Computed values

- NaLuSe₂ (space group R3̄m), constrained to the NaLuS₂ lattice: PBE average nearest-neighbor distance ⟨d_NN⟩ 2.782 Å, mean bond length between the Se site and its 6 nearest neighbours 2.806 Å
- RuCuAl₂ (space group Cmmm), biaxially strained by -1% in the (100) plane: PBEsol longest Ru–neighbour distance in the first coordination sphere 3.022 Å, (100) out-of-plane strain 1.326 %